| compound | symmetry | case | functional | remark | result |
|---|---|---|---|---|---|
| Ba2 Si1 Te4 | P2_1/m | - | PBEsol | doubtful | average high-frequency dielectric constant 7.803; static refractive index n(0) averaged over directions 2.793 |
| manganese gold germanide Mn2AuGe | P4/mmm | - | PBEsol | without LO-TO splitting | highest Γ-point phonon frequency 251 cm^-1 |
| Fe3GaGe2 | Cmmm | - | HSE06 | - | N(E) within ~0.4 eV of EF 0.343 states/eV per atom; spin polarization near the Fermi level -6.42 %; maximum spin magnetic moment on a single atom 2.828 μB |
| Ca4 Se5 Sr2 Te1 | C2 | strained +2.25% in shear between [100] and [010] | PBEsol | - | lowest optical phonon frequency at Γ (imaginary shown as negative) 80.27 cm^-1 |
| niobium manganese silicide Nb2Mn3Si | R-3m | - | OFR2 | - | average volume per atom 13.1 Å3/atom |
| hexagonal Mn3Sn | P63/mmc | - | HSEsol | - | magnetic moment per atom 3.14 μB/atom |
| S4 Te2 Zr3 | P-3m1 | external pressure of 6 GPa | v2-sregTM | - | calculated bandgap energy 0.00 eV |
| Y-Pd-In compound YPd2In | P6_3/mmc | external pressure of 9 GPa | PBEsol | - | average volume per atom 18.4 Å3/atom |
| Al1 O4 P1 | P2_1 | +2.4% biaxial strain parallel to (001) | PET-OMat-S (machine-learned potential) | without LO-TO splitting | highest Γ-point phonon frequency 1243 cm^-1 |
| Hf1 Lu1 O6 Sb1 | P312 | - | r2SCAN+D3(BJ)-ATM | - | enthalpy of formation -2.95 eV/atom |
| ordered Ga0.5Al0.5As0.5Sb0.5 | Pmm2 | -1.5% (001) biaxial strain, out-of-plane dimension fixed | PBEsol | - | elastic strain energy 5.344 meV/atom; mean in-plane stress σ∥ (positive = tensile) -2.200 GPa |
| cadmium cobalt phosphide CdCo2P2 | I4/mmm | - | optB88-vdW | - | N(E) within ~0.2 eV of EF 0.690 states/eV per atom |
| yttrium titanium bromide YTiBr6 | R3 | - | r²SCAN | doubtful: it includes the strain energy of another functional's geometry | enthalpy of formation -1.91 eV/atom |
| ordered La2P0.5Sb0.5Bi | P2/m | - | HSE06 | - | calculated bandgap energy 0.00 eV |
| Ta-Ag-Au compound Ta6AgAu3 | Amm2 | - | PET-OMat-S (machine-learned potential) | - | S-wave velocity of the polycrystalline material 1.944 km/s; elastic-constant Debye temperature TD 248.7 K |
| Au3 S1 Se3 V1 | R3m | keeping the Ag3VSSe3 lattice | HSE06 | without LO-TO splitting | highest Γ-point phonon frequency 386 cm^-1 |
| AgCu2SbSe4 | I-42m | - | PBEsol | - | calculated bandgap energy 0.00 eV |
| AlB2-type ScZn2 | - | - | PET-MAD-S 1.6 (machine-learned potential) | - | incompressibility 75 GPa |
| CoNiGe2Si2 | R-3m | - | OFR2 | - | N(E) within ~0.2 eV of EF 0.195 states/eV per atom |
| W2IrCo | I4/mmm | - | PBEsol | - | N(E) within ~0.2 eV of EF 0.486 states/eV per atom; average vF 6.445 10⁵ m/s; arithmetic mean of the Voigt and Reuss shear moduli 164.9 GPa; Hill-averaged Young's modulus 424.9 GPa; elastic stiffness constant C11 455.6 GPa; elastic stiffness constant C12 317.1 GPa |
| lead arsenide Pb3As4 | P-43m | - | PET-OMAD-S (machine-learned potential) | - | lowest optical phonon frequency at Γ (imaginary shown as negative) 17.14 cm^-1 |
| As1 B4 N2 P1 | P3m1 | - | PBEsol | - | elastic-constant Debye temperature TD 965.5 K |
| BaAlGeF | P4/nmm | - | r²SCAN | without LO-TO splitting | highest Γ-point phonon frequency 331 cm^-1 |
| Ag-Cu-Sn compound Ag2CuSn | Amm2 | - | r²SCAN | - | N(E) within ~0.2 eV of EF 0.268 states/eV per atom |